Q: What does r²SCAN give for Cs2BaSiO4 (No. 64)?
A: The elastic shear modulus is 15 GPa and the Young's modulus is 40 GPa.

Task: estimate the optB86b-vdW result for cubic MoF6.
Answer: net magnetic moment μ 0.00 μB/atom

Task: estimate the r2SCAN+U ΔSCF, scaled to measurement result for Y2Si3O3N4 (No. 113).
Answer: estimated lowest 4f→5d absorption energy of Ce³⁺ 2.82 eV

Task: estimate the HSE06 result for Al7GeW12O48 (No. 1).
Answer: theoretical E_gap with SO coupling 2.88 eV

Q: What does RPBE give for the (112) facet of ScPt5Si (No. 123) (remark: on (112), nearest to Pt and Sc)?
A: The RPBE activation energy for CO2 dissociation from the gas phase is 0.71 eV, the RPBE activation energy for CO2* dissociation is 0.82 eV, the RPBE energy of the CO2 dissociation transition state relative to the gas-phase molecule and clean surface is 0.71 eV and the E_ads(dissociated CO2, adjacent fragments, RPBE) is 0.36 eV.

Task: estimate the r2SCAN+rVV10 result for Na4P2Se6 (No. 12).
Answer: ρ 3.43 g/cm³, energy above the convex hull of competing phases -29 meV/atom and cohesive energy of the solid 3.16 eV atom⁻¹

Task: estimate the r²SCAN result for NaY2OF5 (I-4m2).
Answer: elastic shear modulus 45 GPa and Young's modulus 115 GPa

Q: What does HSE06 give for NiAs-type MgSe?
A: The hole Fermi surface complexity factor (HSE06) is 0.9, the hole mass mh along the lowest-mass direction with the HSE06 hybrid functional is 0.87 m0, the maximum effective mass of holes over all directions with the HSE06 hybrid functional is 2.30 m0, the HSE06 minimum direct VB1–VB2 splitting near the VBM is 0.07 eV, the assured Nv*K* for holes (HSE06) is 0.9 and the assured HSE06 hole DOS effective mass is 1.05 m0.

Task: estimate the r²SCAN result for Mg2ZrO4 (No. 12).
Answer: volume per atom 12.9 Å3/atom

Q: What does r²SCAN give for the (10-12) facet of SrAs2O6 (No. 193)?
A: The specific surface energy is 0.75 J m-2.

Q: What does r²SCAN give for ThO (Fm-3m)?
A: The ρ is 12.55 g/cm³, the cohesive energy of the solid is 7.20 eV atom⁻¹ and the electronic DOS g(EF) is 0.391 per eV per atom.

Q: What does r²SCAN give for NaPt8 (No. 12)?
A: The ρ is 19.10 g/cm³, the energy above the convex hull of competing phases is 44 meV/atom, the cohesive energy of the solid is 5.27 eV atom⁻¹ and the electronic DOS g(EF) is 1.31 per eV per atom.

Q: What does r²SCAN give for RbNaLiTlF6 (C2/c)?
A: The bulk elastic modulus is 38 GPa.

Task: estimate the r²SCAN result for ScV5C5 (No. 10).
Answer: net magnetic moment μ 0.00 μB/atom

Task: estimate the r²SCAN result for Rb8Na3InAl4F24 (No. 221).
Answer: ρ 3.95 g/cm³, energy above the convex hull of competing phases 30 meV/atom and cohesive energy of the solid 4.54 eV atom⁻¹

Q: What does r²SCAN give for MnSn2 (I4/mcm)?
A: The net magnetic moment μ is 0.00 μB/atom.

Task: estimate the r²SCAN result for TaIrSi (No. 62).
Answer: elastic shear modulus 139 GPa and Young's modulus 358 GPa

Task: estimate the r²SCAN result for Pd19Tl5 (No. 123).
Answer: ρ 12.95 g/cm³, energy above the convex hull of competing phases 12 meV/atom, cohesive energy of the solid 3.87 eV atom⁻¹ and electronic DOS g(EF) 0.53 per eV per atom

Task: estimate the r²SCAN result for Sr2NiSi2 (No. 12).
Answer: ρ 3.84 g/cm³, energy above the convex hull of competing phases 99 meV/atom, cohesive energy of the solid 3.97 eV atom⁻¹ and electronic DOS g(EF) 0.58 per eV per atom

Q: What does r2SCAN+rVV10 give for Sr2Pb6La4V5S22 (P-1)?
A: The ρ is 5.50 g/cm³, the energy above the convex hull of competing phases is 3 meV/atom and the cohesive energy of the solid is 4.90 eV atom⁻¹.

Q: What does r²SCAN give for Pd2GaSn3 (R-3m)?
A: The volume per atom is 21.4 Å3/atom.

Task: estimate the r²SCAN result for Fe22GaB6 (Fm-3m).
Answer: ρ 7.42 g/cm³, energy above the convex hull of competing phases 49 meV/atom, cohesive energy of the solid 5.04 eV atom⁻¹ and electronic DOS g(EF) 0.76 per eV per atom

Q: What does HSE06 give for BaHfSi3S9 (No. 188)?
A: The theoretical Eg is 2.54 eV.

Q: What does HSE06 give for Ra2P2S6 (No. 157)?
A: The theoretical Eg is 3.19 eV.

Task: estimate the r²SCAN result for a neutral O vacancy defect in Y2Zn4ThO4S5 (No. 115) (O-rich limit).
Answer: energy of formation 6.78 eV

Task: estimate the r2SCAN+rVV10 result for MgGeS2 (No. 166).
Answer: elastic shear modulus 48 GPa and Young's modulus 120 GPa

Task: estimate the r²SCAN result for GdAg18Rh5F36 (No. 2).
Answer: bulk elastic modulus 53 GPa

Q: What does PBEsol give for the (10-13) facet of Zr2Co3Ga (No. 194) (non-spin-polarized)?
A: The specific surface energy is 2.25 J m-2.

Task: estimate the r²SCAN result for Nb3C2O2 (No. 166).
Answer: theoretical Eg 0.00 eV

Task: estimate the r²SCAN result for SrCuZnGaSe2S2 (No. 144).
Answer: ρ 4.62 g/cm³, energy above the convex hull of competing phases 54 meV/atom and cohesive energy of the solid 3.73 eV atom⁻¹

Task: estimate the r²SCAN result for Sr3P2O (No. 127).
Answer: volume per atom 22.7 Å3/atom

Task: estimate the r²SCAN result for Mg3In2Si3O12 (P21/c).
Answer: bulk elastic modulus 117 GPa